First-principles data

formula & system & method & remark & result \\
\hline
Pca2_1 HfO2 (111) slab in vacuum (5 cation layers) & P ∥ c, 1 H2O(ads) per face and 1 H⁺ transferred (+ face → − face) per 45 Å² cell & one-shot HSE06 on r2SCAN+rVV10 orbitals and geometries & not checked against measurements; sensitive to the arrangement of H; the k-mesh can miss a band edge & ionization potential E_vac − E_VBM at the positively polarized surface 7.29 eV; ionisation energy at the polarisation's negative face 6.64 eV; EA (positive polar face) 1.59 eV; electron affinity χ of the negatively poled surface 0.95 eV; calculated band gap (counting any surface states) 5.7 eV \\
isolated slab with 4 metal-atom layers built from bulk non-polar Pbcn Hf0.5Zr0.5O2 in the (110) orientation & indices based on a 5.0 × 5.7 × 5.2 Å unit cell, layered Hf/Zr ordering, bare surfaces & HSE06 on r2SCAN+rVV10 geometries & not checked against measurements; the k-mesh can miss a band edge & ionisation energy I (mean of top and bottom faces) 7.35 eV; EA (average of both surfaces) 1.68 eV; calculated band gap (counting any surface states) 5.7 eV \\
a free-standing (110) film of 7 cation layers cut from polar orthorhombic (Pca21) ZrO2 & polar axis c, bare & r2SCAN+rVV10 & the same calculation in HSE06 missed its lab check; the k-mesh can miss a band edge & ionization energy from the bulk VBM at the surface with the higher vacuum level 6.25 eV; IE from the bulk valence band edge (lower-E_vac face) 6.11 eV \\